First-principles data

HSE06 run on wurtzite GaN [P63mc], arsenic replacing nitrogen complexed with arsenic replacing nitrogen, charge +1, spin 1/2, about Cs symmetry, nucleus: Ga with 4 N at 1.95 to 1.96 Å, 3.31 Å from the atom with the most spin, mean of 2 alike (remark: the isotropic part lacks core polarization) finished: isotropic hf interaction constant a of ⁶⁹Ga = -7.11 MHz, axial hyperfine coupling constant b of ⁶⁹Ga (with A∥ = a + 2b) = 0.81 MHz